[DFT (r2SCAN)] In3N2P (R3), neutral N(P) defect (site 2 of 2), vs. pure elements, 24 atoms/cell: energy of formation = -0.04 eV
[rev-vdW-DF2] As8Te3 (C2/m), neutral V(As) defect (site 4 of 4), Te-rich environment, 33 atoms per supercell: energy of formation = 1.64 eV